Simulation summary

EAM (force field) gives orthorhombic MgPb (Pmma, No. 51) (remark: doubtful: it relaxed to a cell whose proportions differ from the given one's by over 8%) a volume per atom of 25.7 Å³/atom. LAK predicts that monoclinic RuIr4Co3 (P2, No. 3) (remark: doubtful) has a volume per atom of 13.8 Å³/atom. DFT (PBEsol) gives orthorhombic AuAg2In2 (Aea2, No. 41) (at a pressure of 4 GPa) a volume per atom of 19.7 Å³/atom. PET-OMat-S (machine-learned potential) predicts that tetragonal Zr2HfO6 (I4/mmm, No. 139) has a volume per atom of 11.1 Å³/atom.